Simulation summary

## SiH2(NMe2)2 adsorbed on TiN(111), with a full layer of NH in the places of the next N, non-dissociative adsorption, θ = 1.08 nm⁻²
r²SCAN+rVV10 results
remark: an idealized termination
shortest hydrogen bond donated by surface N-H groups, H···N distance: 2.28 Å
largest change in silicon-nitrogen bond length on adsorption: 0.018 Å

## NEt3 adsorbed on α-cristobalite SiO2(101) with 2.4 OSiMe3 and 2.4 OH per nm², non-dissociative adsorption, θ = 0.61 nm⁻²
r²SCAN+rVV10 results
remark: distant slab atoms move, so it may depend on the cell's size; one of several forms of this termination
min. d(H···N), H-bond with surface O-H as the donor: 1.62 Å
largest change in carbon-nitrogen bond length on adsorption: 0.018 Å
largest change in carbon-hydrogen bond length on adsorption: -0.016 Å